First-principles data

The vacancy–Al complex (v(C)–Al(Si)) in 4H-SiC (P63mc) (hk configuration, C(h) and Si(k) sites, total magnetic moment 1 μ_B for q = 0 and 0 μ_B for q = -1) was studied in HISS + one-dimensional multiphonon theory with HSE06 coupling (remark: the spin is unsure; such values missed their lab check badly, and real capture can be far faster), where its direct NMP electron capture cross section, 300 K, charge state 0 equals 1.1e-14 cm².
A Ta interstitial defect in wurtzite GaN (P63mc) (N↑ − N↓ equivalent to 1 μB at q = +2 and 0 μB at q = +1, higher-lying local minimum at q = +2) was studied in DD-r²SCAN + one-dimensional multiphonon theory with HSE06 coupling (remark: the same atoms are lower as another defect; such values missed their lab check badly, and real capture can be far faster), where its direct NMP electron capture cross section, 300 K, charge state +2 equals 1e-15 cm².